Calculated properties

Crystal  Symmetry  Case  Functional  Largest lasting moment of a d shell in the paramagnet [μB]  Largest instantaneous moment of a d shell [μB]  Mass enhancement of the quasiparticles
LaCoGeP  P4/nmm  -  PBEsol+DMFT  0.226  1.426  1.289
ZrTiNb$_{4}$Cd$_{2}$ intermetallic  P$\bar{4}$m2  superlattice, 1/1 stacking  PBEsol+DMFT  0.260  1.788  1.183
TaNbWAl intermetallic  P4mm  superlattice, 1/1 stacking  PBEsol+DMFT  0.104  1.729  1.044
Sc$_{4}$RuAg$_{2}$Ga intermetallic  R$\bar{3}$m  -  PBEsol+DMFT  0.000  1.447  1.014
chromium iron germanide CrFeGe$_{2}$  Fm$\bar{3}$m  -  PBEsol+DMFT  1.430  2.349  2.186
RuCo intermetallic  Pmma  -  PBEsol+DMFT  0.412  1.561  1.562
Sc$_{4}$Co$_{3}$Ga intermetallic  P4/mmm  -  PBEsol+DMFT  0.267  1.428  1.462
Pd$_{4}$Au intermetallic  Immm  -  PBEsol+DMFT  0.128  0.714  1.228